Within DFT (PBE), tetragonal BiSc$_2$O$_4$Br [P4/mmm, No. 123] is found to have a hole mass (harmonic mean over directions) of 1.360 m_e, a shear modulus (Hill average) of 22.65 GPa, a Young's modulus (Hill average) of 62.85 GPa, an elastic constant C11 of 153.3 GPa and an elastic constant C12 of 85.19 GPa.

Ti2NbN3 [I4/mmm] was studied in PET-OMAD-S (machine-learned potential), where its volume equals 9.7 Å³ per atom.

A neutral vacancy on the C sublattice in rhombohedral NbTaC$_2$ [R$\bar{3}$m, No. 166] (28-atom cell, μ$_i$ = μ$_i$(pure element)) was studied in MACE-MPA-0 (machine-learned potential), where its formation energy equals 0.08 eV.

A two-dimensional crystal of tetragonal CrWO$_6$ [P4/n, No. 85] (2L) was studied in DFT-LDA (remark: doubtful), where its cleavage energy equals 0.66 J/m².

B20 NiSi(001) (8.9-Å-thick slab) was studied in DFT-LDA, where its surface energy equals 1.16 J/m².

Within DFT (PBEsol), the (110) surface of TaWMo2 [Fm-3m] (6.7 Å film) is found to have a density of states within about 0.2 eV of the Fermi level of 1.048 states/eV per atom.

A neutral vacancy on the Cl sublattice (4-fold site) in orthorhombic BiBa$_2$SbO$_4$Cl$_2$ [Amm2, No. 38] (30-atom simulation cell) was studied in DFT (PBEsol), where its computed widest gap near the Fermi level equals 2.086 eV and its computed gap between filled and empty levels equals 0.351 eV.

Sc replacing Sr in rhombohedral SrBaO$_2$ [R$\bar{3}$m, No. 166] (substituted fraction x = 1/7) was studied in DFT-LDA, where its lattice constant a equals 3.665 Å, its lattice constant c equals 18.24 Å, its mean distance from the doped site to its 6 nearest neighbours equals 2.220 Å and its change in volume per atom equals -3.974 %.

hexagonal Re$_2$N(10$\bar{1}$0) [P6$_3$/mmc, No. 194] (7.4-Å-thick slab) was studied in revPBE (remark: doubtful: it includes the strain energy of another functional's geometry), where its surface energy equals 2.03 J/m².

Within r2SCAN meta-GGA, neutral interstitial H in monoclinic Al$_4$GaAs$_5$ [Cm, No. 8] (30-atom simulation cell) is found to have a computed widest gap near the Fermi level of 1.350 eV and a computed gap between filled and empty levels of 0.000 eV.

hexagonal Ti$_3$Pb(0001) [P6$_3$/mmc, No. 194] (7.0-Å-thick slab) was studied in rSCAN, where its work function equals 4.32 eV.

wurtzite CdTe(11$\bar{2}$0) [P6$_3$mc, No. 186] (6.9-Å-thick slab) was studied in PBEsol+D3, where its electron affinity equals 3.28 eV. Measurements on CdTe (zinc blende, F-43m) find an electron affinity of 4.3 eV.

A (010) slab of VHfO$_4$ (t$_{film}$ ≈ 13 Å, surface ∥ parent {110}_tet) was studied in HSE06 hybrid DFT, where its largest spin moment on one atom equals 0.819 μB.

Within DFT (PBEsol), the (110) surface of Hf2ZrCN2 [I4mm] (9.1 Å film) is found to have a density of states within about 0.2 eV of the Fermi level of 0.203 states/eV per atom.

Within HSE06@PBE, a sheet of GaSe [P-6m2] (3 layers) is found to have an electron affinity of 3.74 eV. In experiments on GaSe (phase not stated), the electron affinity is 3.35 eV.

fluorite-type CoSi$_2$(110) (3.8-Å-thick slab) was studied in DFT (PBE), where its work function equals 4.80 eV. As measured, CoSi2 (Fm-3m) has a work function of 4.62 eV (polycrystal).

The (001) surface of wilkmanite (Ni3Se4) [C2/m] (15.8 Å film) was studied in DFT (PBE), where its density of states within about 0.2 eV of the Fermi level equals 0.619 states/eV per atom.

Within DFT (PBE), rhombohedral AlGaN$_2$ [R$\bar{3}$m, No. 166] is found to have a computed widest gap near the Fermi level of 2.143 eV and a computed gap between filled and empty levels of 2.143 eV.

Within r2SCAN meta-GGA, a neutral Cd vacancy (site 1 of 3) in Cd5ZnO6 [P-3m1] (36-atom cell) is found to have a mean outward shift of the defect site's first shell of neighbours of 0.147 Å and a largest shift of a host atom of 0.152 Å.

The (010) surface of Ta2O5 [Cmmm] (6.5 Å film) was studied in revPBE, where its ionization potential equals 5.45 eV.

Zn2InAlGa2O8 [Cm] was studied in PBEsol+D3(BJ) (remark: doubtful: it includes the strain energy of another functional's geometry), where its formation energy equals -1.94 eV per atom.

Within AM05, S replacing P in trigonal Ga$_3$NPAs [P3m1, No. 156] (substituted fraction x = 1/4) is found to have a density of states within about 0.4 eV of the Fermi level of 0.083 states/eV per atom.

Neutral interstitial H in petříčekite (CuSe$_2$) (24-atom supercell, Se-rich conditions) was studied in DFT (PBEsol), where its formation energy equals 0.57 eV.

Within SevenNet-l3i5 (machine-learned potential), a neutral Al-on-Ti antisite in Ti2AlN [P63/mmc] (32-atom cell, from the pure elements) is found to have a formation energy of 1.57 eV.